AM05 run on ordered TaW0.5Mo0.5Se4 (space group Pmm2), +3.6% biaxial strain in the (010) plane finished: calculated band gap = 0.0 eV